## AlH3(N(CH3)3) adsorbed on Mo(110) precovered with 3.6 N(CH3)2 per nm², 1.12 nm² cell
RPBE//rev-vdW-DF2 results
remark: the same calculation in rev-vdW-DF2 missed its lab check on clean surfaces; the layer rearranges into a higher form than its reference, and a lower one may exist; it may split as it lands
adsorption energy (negative if bound): -0.53 eV